Compound & Space group & Functional & Energy offset between the first and second valence bands [eV] \\
\hline
Cs2As3 & Fmmm & r2SCAN+rVV10 & 0.63 \\